Computed values

| formula | space group | case | theory | remark | formation enthalpy [eV] |
|---|---|---|---|---|---|
| Y₂TeSe | P4mm | neutral missing selenium atom, 32-atom cell, μi = μi(pure element) | OFR2 | doubtful: it includes the strain energy of another functional's geometry | 4.15 |
| vanadium cobalt antimonide V₄Co₅Sb₅ | I4̄ | neutral missing cobalt atom (7-fold site), 28-atom cell, μi = μi(pure element) | SevenNet-0 (machine-learned potential) | - | 0.47 |
| MnCoAl₁₂ intermetallic | Amm2 | neutral manganese on the aluminum site (next to 9 Al and 2 Co), 42-atom cell, μi = μi(pure element) | MACE-MPA-0 (machine-learned potential) | - | -0.06 |
| Zn₃Hg₂Se₄Te | R3m | neutral zinc on the tellurium site, 40-atom cell, μi = μi(pure element) | OFR2 | doubtful: it includes the strain energy of another functional's geometry | 3.22 |
| palladium molybdenum phosphide PdMoP₂ | P6₃/mmc | neutral missing phosphorus atom, 32-atom cell, μi = μi(pure element) | PET-OMat-S (machine-learned potential) | - | 1.28 |
| zirconium aluminum telluride Zr₆AlTe₂ | P31m | neutral interstitial aluminum, 27-atom cell, μi = μi(pure element) | DFT-PBEsol | - | 2.63 |
| uranium arsenide U₃As₄ | I4̄3d | neutral missing uranium atom, supercell of 28 atoms, under arsenic-rich conditions | mBEEF | doubtful: it includes the strain energy of another functional's geometry | 1.14 |
| magnesium sulfide MgS | Pmmn | neutral missing sulfur atom (site 1 of 2), supercell of 72 atoms, under sulfur-rich conditions | DFT-r2SCAN | - | 4.79 |
| zirconium zinc silicide Zr₂ZnSi | Amm2 | neutral missing zirconium atom (next to 4 Si and 3 Zn), 28-atom cell, μi = μi(pure element) | DFT-r2SCAN | - | 4.38 |
| niobium molybdenum nitride NbMoN₂ | Pmma | neutral missing molybdenum atom, 32-atom cell, μi = μi(pure element) | OFR2 | doubtful: it includes the strain energy of another functional's geometry | 1.45 |
| Tl₆SBr₄ | P4/mnc | neutral missing sulfur atom, 44-atom cell, μi = μi(pure element) | DFT-PBEsol | - | 2.29 |
| TaSiC2 | P-4m2 | neutral C vacancy (next to 2 Si and 2 Ta), 32-atom cell, from the pure elements | DFT-r2SCAN | - | 2.13 |
| niobium sulfide Nb₅S₂ | P1̄ | neutral missing sulfur atom, supercell of 28 atoms, under niobium-rich conditions | DFT-r2SCAN | - | 1.05 |
| Sc2Co6B | Fm-3m | neutral B-on-Co antisite, 36-atom cell, from the pure elements | DFT-HSE06 | doubtful: it includes the strain energy of another functional's geometry | -9.57 |
| Mg₅PdZn₂ intermetallic | Fmmm | neutral missing palladium atom, 32-atom cell, μi = μi(pure element) | PET-OMat-S (machine-learned potential) | - | 1.97 |
| Hf₃Zr₃In intermetallic | P6₃/m | neutral interstitial boron atom, 28-atom cell, μi = μi(pure element) | r2SCAN+SOC | doubtful: it includes the strain energy of another functional's geometry | -1.01 |
| CuRb₄Si₂O₇ | P1̄ | neutral interstitial oxygen, 28-atom cell, μi = μi(pure element) | DFT-HSE06 | - | 0.97 |
| In2Ga3AlSb6 | Pm | neutral Ga vacancy (site 2 of 3), 24-atom cell, from the pure elements | AM05 | doubtful: it includes the strain energy of another functional's geometry | 2.15 |
| lanthanum germanide La₄Ge₃ | I4̄3d | neutral interstitial hydrogen atom, supercell of 28 atoms, under lanthanum-rich conditions | r2SCAN+SOC | doubtful: it includes the strain energy of another functional's geometry | -0.18 |
| Fe₂Ba₂OS₂F₂ | I4/mmm | neutral missing sulfur atom, 36-atom cell, μi = μi(pure element) | DFT-PBEsol | - | 2.46 |
| Ca3Ag8Ga | Cm | neutral Ca vacancy (next to 12 Ag, 3 Ca and 1 Ga), 36-atom cell, from the pure elements | r2SCAN+SOC | doubtful: it includes the strain energy of another functional's geometry | 1.54 |
| Bi₂La₇SbN₂ | I4/mmm | neutral interstitial oxygen atom, 24-atom cell, μi = μi(pure element) | DFT-HSE06 | doubtful: it includes the strain energy of another functional's geometry | -3.93 |
| InBi₃Sb₂Te₉ | - | neutral missing tellurium atom (site 7 of 9) in a sheet, 30-atom cell, μi = μi(pure element) | DFT-HSE06 | - | 1.42 |
| Co₂GeSi | R3 | neutral missing cobalt atom (site 3 of 4), 32-atom cell, μi = μi(pure element) | r2SCAN+rVV10 | doubtful: the cells may be in different spin or electronic states, so their differences needn't come from the stated change | 0.96 |